formula; space group; functional; result
RbLaTiO₄; P4/nmm; r²SCAN; "Ti 3d orbital occupancy per atom 2.0; occupied Ti 3d band center relative to the valence band maximum -2.74 eV; O 2p orbital occupancy per atom 4.9; occupied O 2p band center relative to the valence band maximum -1.73 eV"
Mg₈Zn₂Ga; C2/m; r²SCAN; "Zn 3d orbital occupancy per atom 10; centre of gravity of the occupied Zn 3d states with respect to the Fermi energy -7.62 eV; Ga 4s orbital occupancy per atom 1.7; centre of gravity of the occupied Ga 4s states with respect to the Fermi energy -6.35 eV; Ga 4p orbital occupancy per atom 3.9; centre of gravity of the occupied Ga 4p states with respect to the Fermi energy -2.54 eV"
TlIO₄ (thallium periodate); I4₁/a; r²SCAN; "O 2p orbital occupancy per atom 4.8; occupied O 2p band center relative to the valence band maximum -2.52 eV"
Ba₂PdOsO₆; C2/m; r²SCAN; "O 2p orbital occupancy per atom 5.0; centre of gravity of the occupied O 2p states with respect to the Fermi energy -3.68 eV"
La4Co2Pd; I-42d; r²SCAN; "Pd 4d orbital occupancy per atom 9.2; centre of gravity of the occupied Pd 4d states with respect to the Fermi energy -3.53 eV"
Sn₂SiS₄; P2₁/c; r2SCAN+rVV10; "Sn 5s orbital occupancy per atom 1.9; occupied Sn 5s band center relative to the valence band maximum -4.97 eV; Sn 5p orbital occupancy per atom 1.6; Si 3p orbital occupancy per atom 2.2; S 3p orbital occupancy per atom 4.6; occupied S 3p band center relative to the valence band maximum -2.66 eV"
NbPd5; R32; r²SCAN; "Nb 4d orbital occupancy per atom 3.9; centre of gravity of the occupied Nb 4d states with respect to the Fermi energy -3.01 eV; Pd 4d orbital occupancy per atom 9.2; centre of gravity of the occupied Pd 4d states with respect to the Fermi energy -3.11 eV"
Sc₄Rh₂PtSn; R-3m; r²SCAN; "Sn 5s orbital occupancy per atom 1.4; centre of gravity of the occupied Sn 5s states with respect to the Fermi energy -8.21 eV; Sn 5p orbital occupancy per atom 3.2; centre of gravity of the occupied Sn 5p states with respect to the Fermi energy -3.11 eV"